Co2 Fe3 O24 P6 Sb1 (#1) by r2SCAN+U => shear elastic modulus 58.2 GPa, tensile modulus 154 GPa, Poisson ratio 0.32, ρ 3.70 g/cc, hydrostatic bulk modulus 142 GPa, Ranganathan–Ostoja-Starzewski anisotropy index 0.14
Ga3 Sr1 Zn4 (#123) by r2SCAN => shear elastic modulus 29.1 GPa, tensile modulus 75.7 GPa, Poisson ratio 0.30, ρ 6.11 g/cc, hydrostatic bulk modulus 63.7 GPa, Ranganathan–Ostoja-Starzewski anisotropy index 0.33
In4 Ir1 Rh1 Sr2 (#38) by r2SCAN => shear elastic modulus 27.6 GPa, tensile modulus 71.6 GPa, Poisson ratio 0.30, ρ 7.98 g/cc, hydrostatic bulk modulus 55.1 GPa, Ranganathan–Ostoja-Starzewski anisotropy index 1.7
La2GeSb (Cmcm) by r2SCAN+rVV10 => shear elastic modulus 32.3 GPa, tensile modulus 81.9 GPa, Poisson ratio 0.27, ρ 6.29 g/cc, hydrostatic bulk modulus 57.4 GPa, Ranganathan–Ostoja-Starzewski anisotropy index 1.7
Cs1 P2 S7 Sc1 (#5) by r2SCAN+rVV10 => shear elastic modulus 10.7 GPa, tensile modulus 27.2 GPa, Poisson ratio 0.27, ρ 2.74 g/cc, hydrostatic bulk modulus 17.5 GPa, Ranganathan–Ostoja-Starzewski anisotropy index 2.6
Ca2 Cu1 Ga4 Pd3 (#115) by r2SCAN => shear elastic modulus 16.9 GPa, tensile modulus 47.7 GPa, Poisson ratio 0.41, ρ 6.62 g/cc, hydrostatic bulk modulus 88.8 GPa, Ranganathan–Ostoja-Starzewski anisotropy index 1.4
Au2 Ir1 Zn8 (#71) by r2SCAN => shear elastic modulus 27.8 GPa, tensile modulus 77.6 GPa, Poisson ratio 0.39, ρ 11.1 g/cc, hydrostatic bulk modulus 121 GPa, Ranganathan–Ostoja-Starzewski anisotropy index 6.8
Mo1 Ta3 W4 (#123) by r2SCAN => shear elastic modulus 105 GPa, tensile modulus 279 GPa, Poisson ratio 0.33, ρ 17.3 g/cc, hydrostatic bulk modulus 270 GPa, Ranganathan–Ostoja-Starzewski anisotropy index 0.11
Al3 Cu2 Sr4 (#12) by r2SCAN => shear elastic modulus 15.9 GPa, tensile modulus 40.3 GPa, Poisson ratio 0.27, ρ 3.65 g/cc, hydrostatic bulk modulus 28.3 GPa, Ranganathan–Ostoja-Starzewski anisotropy index 1.4
Co1 Cu1 Ti1 (#63) by r2SCAN => shear elastic modulus 68.3 GPa, tensile modulus 179 GPa, Poisson ratio 0.31, ρ 7.51 g/cc, hydrostatic bulk modulus 158 GPa, Ranganathan–Ostoja-Starzewski anisotropy index 0.91
Mg3Pt12Al (P4/mmm) by r2SCAN => shear elastic modulus 88.7 GPa, tensile modulus 234 GPa, Poisson ratio 0.32, ρ 16.8 g/cc, hydrostatic bulk modulus 215 GPa, Ranganathan–Ostoja-Starzewski anisotropy index 0.52
Au3 La1 Y1 (#63) by r2SCAN => shear elastic modulus 19.0 GPa, tensile modulus 52.9 GPa, Poisson ratio 0.39, ρ 11.2 g/cc, hydrostatic bulk modulus 78.2 GPa, Ranganathan–Ostoja-Starzewski anisotropy index 1.3